Computed values

| crystal | space group | case | functional | remark | result |
|---|---|---|---|---|---|
| PbCd3S4 | Cm, #8 | Se atom occupying a S lattice site (next to 3 Cd), 1-in-16 replacement | HSE06 | - | calculated widest gap in the density of states around EF 2.074 eV; calculated E_gap (HOMO-LUMO) 2.074 eV |
| Au4AgCu2Sn5 | P3m1, #156 | - | r2SCAN+SOC | - | electronic DOS in a window of about ±0.4 eV centered on the Fermi energy 0.367 states/eV per atom |
| Y2ScGa9 | P4/mmm, #123 | neutral vacancy on the Y sublattice, 48 atoms per supercell | r2SCAN | - | electronic DOS in a window of about ±0.4 eV centered on the Fermi energy 0.368 states/eV per atom |
| Nb2MoAlC2 | P3m1, #156 | neutral vacancy on the Mo sublattice (3-fold site), 48 atoms per supercell | r2SCAN+SOC | - | electronic DOS in a window of about ±0.4 eV centered on the Fermi energy 0.390 states/eV per atom |
| (100) Rh2Pt surface | I4/mmm, #139 | 9.5 Å thick film | HSE06 | - | calculated Eg 0.00 eV |
| La2VIr4Si3 | P-4m2 | - | r2SCAN | - | electronic DOS in a window of about ±0.4 eV centered on the Fermi energy 0.571 states/eV per atom; spin polarization ratio near the Fermi energy -6.93 %; maximum site-projected spin moment 0.931 μ_B |
| MoVS3Se | Pmm2, #25 | Bi atom occupying a S lattice site (site 2 of 3), 1-in-12 replacement | r2SCAN | - | electronic DOS in a window of about ±0.4 eV centered on the Fermi energy 0.500 states/eV per atom |
| Sr8Si3GeO16 | P1, #1 | - | PBEsol | doubtful | orientationally averaged effective hole mass (harmonic average) 2.473 m_0 |
| ZrCo4Au | F-43m, #216 | neutral Co antisite on the Au site, 24 atoms per supercell | WC | - | electronic DOS in a window of about ±0.4 eV centered on the Fermi energy 1.339 states/eV per atom; spin polarization ratio near the Fermi energy -67.42 %; total spin moment per cell 21.61 μ_B; maximum site-projected spin moment 1.692 μ_B |
| VRu2Zn | P4/mmm | Hf substituting for V, 25% Hf | HSE06 | - | electronic DOS in a window of about ±0.4 eV centered on the Fermi energy 0.560 states/eV per atom |
| CoAl6Ge2 | P31m, #157 | neutral vacancy on the Al sublattice (10-fold site), relative to the pure elements, supercell of 27 atoms | r2SCAN+SOC | doubtful | defect formation energy 1.29 eV |
| dittmarite-type KH2CoPO5 | - | - | rMS-RPBEl | doubtful: the run may have ended in a false, metastable or unconverged electronic or spin state | maximum site-projected spin moment 2.681 μ_B |
| (11-20) NiAs-type IrSb surface | - | 10.0 Å thick film | r2SCAN+SOC | doubtful: it includes the strain energy of another functional's geometry | surface energy per unit area 1.15 J m⁻² |
| Sc6Fe3Zn3BC2 | C2/m | - | PBEsol | - | calculated Eg 0.00 eV |
| SrMg2F6 | P-31m | (11-20) surface, 7.9 Å film | r2SCAN | - | calculated Eg 6.92 eV |
| rhombohedral BiAlO3 | - | Pt atom occupying a Bi lattice site, 1-in-8 replacement | PET-OMat-S+D3(BJ) (machine-learned potential) | - | substitutional energy 4.51 eV |